Simulation summary

Formula; Space group; Method; Remark; Formation energy [eV per atom]
rhombohedral CaGeTe2O8; R-3m; SCAN; doubtful: it includes the strain energy of another functional's geometry; -1.32
rhombohedral TiHf3S6Se2; R-3m; r²SCAN; -; -1.67
monoclinic YCuS2; C2/m; PET-OMAD-S (machine-learned potential); -; -1.45
tetragonal Ba3NdZn4; P4/mmm; SevenNet-0 (machine-learned potential); -; -0.22
tetragonal LaY4Cd5; P4/mmm; r²SCAN; -; -0.41
tetragonal NbCo4Ru5; P4/mmm; GGA-PBEsol; -; 0.15
orthorhombic Sc2Ti2BiSb; Cmmm; r²SCAN+SOC; doubtful: it includes the strain energy of another functional's geometry; -0.63
trigonal Ti2Nb2CN; P3m1; RPA@r²SCAN; -; -0.86